Computed values

ωB97M-V//r2SCAN+rVV10 with a CCSD(T) cluster correction predicts that the etch step (*O)2Si(OH)2 + HF(g) + NH3(g) → (*O)2SiF(OH) + H2O(g) + NH3(g) (HF replacing OH, with NH3 as the proton's relay) on α-quartz SiO$_{2}$(0001) with 9.7 OH per nm², all in geminal Si(OH)2 pairs (1.44 nm² cell) (remark: r2SCAN+rVV10 missed its lab check on barriers; a barrierless path may exist; a higher saddle may lie on the way; the saddle covers only a later part of the step; the saddle covers only part of the step; the saddle may be that of another motion) has a transition-state energy relative to the adsorbed products of 0.44 eV.